Calculated properties

ZnGa4As4S in R3m, carriers: electrons / HSE06 with spin-orbit coupling where it matters, at 300 K / HSE06 electron DOS mass: 0.09 mₑ